Compound; Space group; Case; experimental value; Theory; Remark; Result
InGaAlP₃ (indium gallium aluminum phosphide); P3m1; (112̄0)-oriented surface, 7.9 Å thick; -; DFT (LDA); doubtful: it includes the strain energy of another functional's geometry; E_surf 0.9 J m⁻²
ordered H₂Mg₀.₅Cd₀.₅O₂; C2/m; 2D sheet, thickness of 2 layers; -; DFT-PBE; -; ionisation energy 4.0 eV
K2PdO2; Immm; (010) surface, 5.3 Å film; -; DFT-r2SCAN; -; ionisation energy 1.5 eV
Ge2Si; I-4m2; neutral Si vacancy, 30-atom cell; -; WC; -; "calculated widest DOS gap near the Fermi level EF 0.206 eV; calculated E_gap (HOMO-LUMO) 0.000 eV"
ordered Hf₀.₅Zr₀.₅O₂; Pmmn; (100)-oriented surface, 5.4 Å thick; -; DFT-PBE; -; E_surf 1.6 J m⁻²
tetradymite-type Sb₂SeTe₂; -; 2D sheet, thickness of 3 layers; -; DFT-r2SCAN; -; electron affinity (EA) 4.3 eV
NbWCN; Cm; -; -; DFT (LDA); -; D(E) averaged from about 0.2 eV below to about 0.2 eV above EF 0.133 states/eV per atom
luzonite-type In₀.₇₅Ga₀.₂₅As; P4̄3m; -; -; DFT (LDA); -; average volume per atom 26 Å3/atom
In2Ga2SSe3; P3m1; -; -; PBE+D3(BJ); -; heat of formation -0.5 eV atom⁻¹
In2NP; P3m1; (11-20) surface, 7.8 Å film; -; WC; -; electron affinity (EA) 4.5 eV
Mg₆SeTe₅; P3̄m1; (101̄0)-oriented surface, 3.6 Å thick; -; PBE0@PBE; -; calculated band gap 1.9 eV
HfPtS4; P2/m; -; -; DFT-PBEsol; -; calculated band gap 0.6 eV
ordered WHf₀.₅Ti₀.₅O₄; Cmm2; -; -; DFT-r2SCAN; -; calculated band gap 0.0 eV
GeBi₂Te₄; R3m; -; -; DFT (LDA); -; "Voigt–Reuss–Hill shear modulus 26.83 GPa; Hill Young's modulus EH 66.30 GPa; elastic constant C11 84.66 GPa; elastic constant C12 21.71 GPa; elastic constant C13 28.50 GPa; elastic constant C33 54.75 GPa"
MgAl3; Cmmm; -; -; DFT-PBE; doubtful; D(E) averaged from about 0.4 eV below to about 0.4 eV above EF 0.342 states/eV per atom
alpha-quartz germanium dioxide; P3₁21; point defect B_Ge, substituted fraction x = 1/9; undoped GeO2 (hexagonal, quartz type, P3121): band gap = 6.6 eV; HSE06@PBE; -; "calculated widest DOS gap near the Fermi level EF 3.925 eV; calculated E_gap (HOMO-LUMO) 1.010 eV; net spin magnetisation per cell 1 μB; max. atomic spin moment ms 0.143 μB"
TiTaC₂ (titanium tantalum carbide); P4/mmm; point defect Mn_Ti, substituted fraction x = 1/8; -; MACE-MPA-0 (machine-learned potential); -; substitution energy E_sub 2.9 eV
ordered InSe₀.₅S₀.₅; R3m; -; -; PET-OMAD-S+D3(BJ) (machine-learned potential); -; "elastic constant C44 14.40 GPa; νH 0.275"
RuCoPtNi intermetallic; P4mm; (110)-oriented surface, 5.6 Å thick; -; DFT-r2SCAN; doubtful: it includes the strain energy of another functional's geometry; E_surf 2.4 J m⁻²
MnTiS₂Br₂; Pmm2; 2D sheet, 1-layer-thick film; -; rev-vdW-DF2; doubtful; work function 5.8 eV
ordered In₀.₄Ga₀.₄Al₀.₂As₀.₆P₀.₄; Cm; -; -; SevenNet-l3i5 (machine-learned potential); -; "Voigt–Reuss–Hill shear modulus 32.11 GPa; Hill Young's modulus EH 81.50 GPa; maximum phonon frequency at Γ (simulation cell) 385.6 1/cm; formation energy referenced to the Cm phases of In₂Ga₂AlP₅ and In₂Ga₂AlAs₅ 0.776 meV/atom"
ordered Ga₀.₂Al₀.₈P₀.₂As₀.₈; R3m; point defect Se_As (site 2 of 4), substituted fraction x = 1/16; -; DFT-PBEsol; -; "calculated widest DOS gap near the Fermi level EF 0.939 eV; calculated E_gap (HOMO-LUMO) 0.000 eV"
scandium aluminate; R3̄; neutral point defect V_Sc, simulation box of 40 atoms; -; WC; -; "net spin magnetisation per cell 3 μB; max. atomic spin moment ms 0.359 μB"
cubic cadmium fluoride; -; (111)-oriented surface, 15.8 Å thick; bulk CdF2 (Fm-3m): band gap = 8.0 eV (approximate); HSE06@PBE; -; calculated band gap 5.0 eV
ordered Ge₀.₅Si₀.₅O₂; I4̄; neutral point defect Ge_Si, 30-atom supercell, elemental reference states; -; DFT (LDA); doubtful: it includes the strain energy of another functional's geometry; defect formation energy 3.7 eV
vanadium dioxide; -; (001) thin film, thickness: approx. 7 Å; -; revPBE; -; "D(E) averaged from about 0.2 eV below to about 0.2 eV above EF 0.441 states/eV per atom; spin polarisation near the Fermi level 97.31 %; max. atomic spin moment ms 1.013 μB"
ordered In₀.₅Ga₀.₅P; Pmn2₁; (100)-oriented surface, 8.1 Å thick; -; DFT (LDA); -; ionisation energy 5.6 eV
CsNC; Amm2; (010)-oriented surface, 11.5 Å thick; -; DFT-r2SCAN; -; electron affinity (EA) 1.1 eV
sodium bismuth sulfide; R3̄m; (112̄0)-oriented surface, 8.1 Å thick; -; optB88-vdW; -; electron affinity (EA) 3.1 eV
InGa₂P₃ (indium gallium phosphide); I4̄m2; neutral point defect V_In, 30-atom supercell, elemental reference states; -; DFT-PBEsol; -; defect formation energy 3.6 eV
ZrTiSn3Se10; Cm; -; -; r2SCAN+rVV10; doubtful: it includes the strain energy of another functional's geometry; heat of formation -0.8 eV atom⁻¹
NiFe intermetallic; P6̄m2; (112̄0)-oriented surface, 6.2 Å thick; -; DFT-PBEsol; -; "D(E) averaged from about 0.2 eV below to about 0.2 eV above EF 1.052 states/eV per atom; spin polarisation near the Fermi level -68.51 %; max. atomic spin moment ms 2.957 μB"